formula & system & method & remark & result \\
\hline
hydroxyl-terminated wurtzite ZnO(0001) with bridging OH at a surface density of 5.6 nm⁻² & Sn atom (in I3Sn; bonded to 3 I, and to 2 O of the surface) of the adsorbed product of the step O-H* + SnI4 → O-SnI3* + HI, at a coverage of 0.92/nm² & r2SCAN ΔSCF on r2SCAN+rVV10 geometries & its lab check passed, but had no case like this; the slab has an unscreened polarization field; the slab's own field lowers the top's lines by roughly 0.2 eV against the substrate's; its calibration, in a metal, may not carry over; the product may have lower forms; less sure, as electrons probably drifted into a level that the hole pulls down & Sn 3d5/2 core-level binding energy (CLBE, from the surface's pre-adsorption vacuum level, aligned to one measured peak) 490.40 eV \\
pristine tungsten (110) substrate & Sn atom (bonded to 4 N, and to 3 W of the surface) of intact adsorbed Sn(NMe2)4, at a coverage of 0.88/nm² & r2SCAN ΔSCF on r2SCAN+rVV10 geometries & its lab check passed, but had no case like this; its calibration, in a metal, may not carry over; at best metastable, as a reacted form is lower & E_B(Sn 3d5/2) (E_F = 0, calibrated to one experimental line) 485.49 eV \\